Calculated properties

PBEsol gives an Y-on-Th substitution (YTh) in ThBiSe (P4/nmm) (1 in 8) (remark: doubtful) an energy of substitution of -0.53 eV. SevenNet-l3i5 (machine-learned potential) predicts that a Bi-on-Si substitution (BiSi) in stishovite (SiO2) (P42/mnm) (1 in 8) has an energy of substitution of 8.59 eV. r2SCAN gives a N-on-O substitution (NO) (next to 4 Zn) in CdZnO2 (P3m1) (1 in 16) an energy of substitution of 4.71 eV. PBEsol predicts that Sn substituting for Mg (site 3 of 3) in MgZnO2 (Pm) (1 in 6) has an energy of substitution of 3.92 eV.